PET-OMAD-S (machine-learned potential) run on Pb2SeTe (R-3m), (11-20) surface, 4.4 Å film finished: surface energy = 0.25 J/m²
DFT-PBEsol run on rhombohedral NbTaCN(11-20) surface (#160), 4.7 Å thick finished: surface energy = 3.11 J/m²
DFT (r2SCAN) run on orthorhombic Zn2Mg3O5(010) surface (#71), 8.6 Å thick finished: surface energy = 0.99 J/m²
EAM (force field) run on monoclinic MoW2(100) surface (#12), 14.3 Å thick finished: surface energy = 2.68 J/m²
PBE+D3(BJ) run on ilmenite-type MgSiO3(0001) surface, 13.7 Å thick (remark: doubtful: it includes the strain energy of another functional's geometry) finished: surface energy = 1.50 J/m²
DFT-PBE run on rhombohedral BiLiO3(11-20) surface (#167), 5.4 Å thick (remark: doubtful: it includes the strain energy of another functional's geometry) finished: surface energy = 0.99 J/m²
DFT-PBE run on In2GaAlAs3P (Cm), (010) surface, 10.3 Å film (remark: doubtful: it includes the strain energy of another functional's geometry) finished: surface energy = 0.59 J/m²
DFT (r2SCAN) run on tetragonal NbVO4(100) surface (#119), 3.9 Å thick (remark: doubtful: it includes the strain energy of another functional's geometry) finished: surface energy = 0.67 J/m²